ZrI$_{4}$* dissociation to ZrI$_{3}$* + I* on the (110) face of Al-terminated D0₂₃ (ZrAl3-type) ZrAl$_{3}$ by RPBE//rev-vdW-DF2 (remark: this method puts whole depositions too far uphill) -> energy of reaction with all species adsorbed separately -0.14 eV
step AlCl* → Al* + Cl* on the Al/Rh-terminated RhAl(110) surface with an O precoverage of 8.9 nm⁻², slab cell with a surface area of 1.01 nm² by rev-vdW-DF2 (remark: this method puts whole depositions too far uphill; the surface itself rearranges; the layer rearranges into a higher form than its reference, and a lower one may exist; may include a further rebuilding of the surface) -> energy of reaction with all species adsorbed separately 0.52 eV
dissociation of adsorbed COH into adsorbed CO and H on the Hf/N-terminated HfN(100) surface by r2SCAN+rVV10//rev-vdW-DF2 (remark: not checked against measurements) -> energy of reaction with all species adsorbed separately -1.46 eV
amorphous SiO$_{2}$ with 4.1 × 10¹⁴ OH groups/cm², reaction O-H* + O-B(OiPr)2* → (O)2B(OiPr)* + iPrOH (later ligand exchange; following O-H* + B(OiPr)3 → O-B(OiPr)2* + iPrOH; the grafted B is bonded to one O of the surface), A$_{cell}$ = 1.45 nm² by HSE06-D3(BJ)//r2SCAN+rVV10 (remark: not checked against measurements; one patch of a glass that a learned potential made) -> energy of reaction including desorption of the gaseous product 1.07 eV, ΔE$_{rxn}$ to the separated products at the best site found 1.08 eV, reaction energy excluding product desorption 0.67 eV, E$_{des}$ of the gas-phase product 0.39 eV